At the one-shot HSE06 on r²SCAN+rVV10 orbitals and geometries level, an isolated TiO2(100) slab of 4 cation planes built from the α-PbO2-like Pbcn phase (indexed on a 4.5 × 5.5 × 4.9 Å cell, bare) (remark: not checked against measurements; these methods wrongly put other TiO2 phases below rutile) shows a ΔE vs. bulk rutile (P42/mnm) of 524.0 meV per cation and a parent-crystal energy referenced to the bulk P42/mnm rutile phase of -8.7 meV per cation.